DFT results

a-InGaZnO₄ (cooling rate 3 K/ps), In atom (bonded to 6 O; 3.69 Å from the defect) at interstitial H (charge -1; as H on metal; nearest metals Zn at 1.7 Å, Zn at 1.9 Å, In at 2.2 Å, Ga at 2.7 Å and Ga at 3.1 Å) by r2SCAN (remark: not checked against measurements; a learned potential made the glass; usually not the lowest form at this charge; includes a lasting rearrangement of the glass; without the cell's charged background, about 0.2 eV higher per unit of positive charge; with the core hole its sign may differ) => initial-state indium 1s core-electron binding energy minus its mean value in the film without defects -0.49 eV, In 1s BE shift (initial state only, same atom, defective minus pristine) 0.00 eV